* melt-quenched amorphous InGaZnO₄ (quench rate 3 K/ps), Zn atom (bonded to 4 O; 2.68 Å from the defect) at an O vacancy holding one H (charge -1; as H on metal; the missing O was bonded to 3 In; nearest metals In at 1.6 Å, In at 2.1 Å, In at 2.2 Å, Ga at 2.9 Å and Ga at 3.5 Å): LAK on r²SCAN geometries (remark: such values missed their lab check; a learned potential made the glass; metals trap two of the electrons, and in HSE06 such forms are almost never as stable as charge +1) ⁶⁷Zn quadrupolar coupling constant C_Q -18.2 MHz